Calculated properties

With HSE06, we obtain for a neutral native Al interstitial (Al$_{\mathrm{i}}$) in AlZr$_6$Te$_2$ in P31m (27-atom host supercell) a mean density of states in a window of roughly ±0.4 eV centred on E$_F$ of 0.507 states/eV per atom.